formula; space group; case; theory; remark; result
HfTeHI; R3m; sheet, 2 layers; r2SCAN+D3(BJ); -; mean electron effective mass 1.31 m_e
Ta2Ni3Zn; P63/mmc; W substituting for Ta, 1 in 12; DFT-HSE06; doubtful: the cells may differ in a second way, such as a distortion that only some of them made, so their differences needn't come from the stated change; density of states within about 0.4 eV of the Fermi level 0.657 states/eV per atom